Simulation summary

With DFT-PBEsol, we obtain for Mo1 Si6 Ta1 Ti1 (space group P2, monoclinic) a density of electronic states g(E) within roughly 0.2 eV on either side of the Fermi level of 0.326 states/eV per atom.

With PBEsol+SOC, we obtain for Pb (space group Fm-3m) a density of electronic states g(E) within roughly 0.2 eV on either side of the Fermi level of 0.531 states/eV per atom and an average Fermi velocity of 12.88 10⁵ m/s.

Calculations on ZrHf3Si4 (space group Pm) (+2.4% biaxial strain in the (001) plane, other dimensions held) with DFT-PBE yield a density of electronic states g(E) within roughly 0.2 eV on either side of the Fermi level of 0.242 states/eV per atom, a ΔE vs. the undeformed cell of 20.61 meV per atom and an avg. in-plane stress (+ = tension) of 7.567 GPa.

With DFT-r2SCAN, we obtain for C1 N1 Ta1 V1 (space group P3m1, trigonal) a density of electronic states g(E) within roughly 0.2 eV on either side of the Fermi level of 0.650 states/eV per atom and an average Fermi velocity of 2.925 10⁵ m/s.

Calculations on ThCu2Sn2 (space group P4/nmm) (+2% biaxial strain in the (001) plane, other dimensions held) with DFT-r2SCAN (remark: doubtful) yield a density of electronic states g(E) within roughly 0.2 eV on either side of the Fermi level of 0.309 states/eV per atom.

With DFT-PBEsol, we obtain for Heusler MnCo2Ge a density of electronic states g(E) within roughly 0.2 eV on either side of the Fermi level of 0.311 states/eV per atom, an average Fermi velocity of 5.203 10⁵ m/s, a spin polarisation of the electronic states near the Fermi level of 96.79 %, a highest spin moment of any atom of 2.996 μB, a directionally averaged bare plasma frequency of 4.622 eV and a ρ_0λ averaged over transport directions of 12.91 10⁻¹⁶ Ω m². Experimentally, MnCo2Ge (Fm-3m) has an ordered moment of 3.6 μB (L21, for Mn).

With DFT-r2SCAN, we obtain for Bi1 O6 Sr2 Ta1 (space group P4/mmm, tetragonal) a density of electronic states g(E) within roughly 0.2 eV on either side of the Fermi level of 0.096 states/eV per atom.

Calculations on Co3 Fe1 Mn1 Ni3 (space group P4mm, tetragonal) (+4.5% uniaxial strain parallel to [001]) with WC yield a density of electronic states g(E) within roughly 0.2 eV on either side of the Fermi level of 1.254 states/eV per atom, a spin polarisation of the electronic states near the Fermi level of -1.82 % and a highest spin moment of any atom of 2.670 μB.

With AM05, we obtain for Co3 Ge1 Si2 Ti3 (space group P-62m, hexagonal) a density of electronic states g(E) within roughly 0.2 eV on either side of the Fermi level of 0.749 states/eV per atom.

Calculations on Fe2 Ni3 Pt3 (space group P4mm, tetragonal) ((001) in-plane biaxial strain of +2%, no out-of-plane cell relaxation) with DFT-PBEsol yield a density of electronic states g(E) within roughly 0.2 eV on either side of the Fermi level of 0.925 states/eV per atom, a spin polarisation of the electronic states near the Fermi level of -55.01 %, a highest spin moment of any atom of 3.092 μB, a ΔE vs. the undeformed cell of 15.42 meV per atom and an avg. in-plane stress (+ = tension) of 9.540 GPa.

With optB88-vdW, we obtain for Mo1 Re1 S3 Se1 (space group P3m1, trigonal) (-3% (0001) biaxial strain) a density of electronic states g(E) within roughly 0.2 eV on either side of the Fermi level of 0.254 states/eV per atom.

With DFT-PBE, we obtain for Al1 Fe1 La2 O6 (space group I4/m, tetragonal) (remark: doubtful: the run may have ended in a false, metastable or unconverged electronic or spin state) a density of electronic states g(E) within roughly 0.2 eV on either side of the Fermi level of 0.844 states/eV per atom, a spin polarisation of the electronic states near the Fermi level of -38.80 % and a highest spin moment of any atom of 2.313 μB.